At the rev-vdW-DF2 level, the band of the antisymmetric Ge-O stretch of OH bonded to Ge (one mode per cell) at the reacting site after the step Ge-O-H* + HfCl4 → Ge-O-HfCl3* + HCl (earlier: GeCl4 binds at O-H and loses Cl as HCl, then H2O replaces the grafted group's Cl with OH, releasing HCl (three times)) on low-cristobalite SiO2(101) (single-silanol coverage: 4.9 nm⁻²) (1.6 nm² supercell) (remark: the product may have lower forms) shows a mean length of the stretching bonds of 1.755 Å.